With r2SCAN, we obtain for an In atom (bonded to 5 O; to 6 O without the defect; 2.24 Å from the defect) at an O vacancy (charge +2; the missing O was bonded to 1 In, 2 Ga and 1 Zn; nearest metals In at 2.2 Å, Zn at 2.4 Å, Ga at 2.5 Å, Ga at 2.8 Å and In at 3.1 Å) in amorphous InGaZnO4 (cooled at 3 K/ps) (remark: not checked against measurements; a learned potential made the glass; without the cell's charged background, about 0.2 eV higher per unit of positive charge; with the core hole its sign may differ) an initial-state In 1s binding-energy shift (relative to its element's mean in the defect-free film) of 0.19 eV and an initial-state In 1s binding-energy shift (relative to the same atom without the defect) of 0.64 eV.